Computed values

PtNiTe2 [R3m], -0.8% biaxial strain in the (0001) plane / PET-OMAD-S (machine-learned potential) / volume per atom 20.8 Å^3/atom
GeSiO4 [I4_1md], uniaxial strain ε = -1% along [110] / PBEsol / me* 0.34 m₀
cubic perovskite CaNbO3 / PBE / polycrystalline Poisson's ratio ν (Hill average) 0.341 / longitudinal wave velocity of the polycrystalline aggregate 7.550 km/s / aggregate shear-wave velocity VS 3.712 km/s / θD from elastic constants 527.7 K
NbTaC2 [P-6m2] / PET-OMat-S (machine-learned potential) (remark: without LO-TO splitting) / highest optical phonon frequency at Γ 651 cm-1
Ge5Si [P-3m1], -3% equibiaxial strain in (0001), other strain components zero / GFN1-xTB (tight binding) / lowest Γ-point phonon frequency excluding acoustic modes (imaginary reported as negative) 18.25 cm-1
1T-SnSe2 [P-3m1] / SevenNet-l3i5+D3(BJ) (machine-learned potential) (remark: without LO-TO splitting) / highest optical phonon frequency at Γ 217 cm-1
hexagonal LaBr3 / PBE (remark: without LO-TO splitting) / highest optical phonon frequency at Γ 148 cm-1
Ba2Zr2Co3O8 [I4/mmm] / LDA / N(E) within ~0.4 eV of EF 0.648 states/eV per atom / spin polarisation near the Fermi level -26.08 %